Simulation summary

ordered WS₁.₂₅Se₀.₇₅ (Cm), Cm ordered phase, 25% dissimilar pairs | DFT (PBE) (remark: doubtful: it includes the strain energy of another functional's geometry) | total energy minus that of the Cm configuration in which 50% of pairs are unlike: 5.435 meV per atom
GaAlN2 (Cm), Cm order with 56% unlike pairs | DFT (r2SCAN) (remark: doubtful: it includes the strain energy of another functional's geometry) | total energy minus that of the Cm configuration in which 50% of pairs are unlike: -0.880 meV per atom
GaAl2N3 (Cm), Cm order with 39% unlike pairs | DFT (PBE) | total energy minus that of the Cm configuration in which 50% of pairs are unlike: 1.477 meV per atom
ordered Sn₀.₁₈₇₅Si₀.₃₁₂₅Ge₀.₅ (Cm), Cm ordered phase, 46% dissimilar pairs | revTPSS (remark: doubtful: it includes the strain energy of another functional's geometry) | total energy minus that of the Cm configuration in which 50% of pairs are unlike: 17.11 meV per atom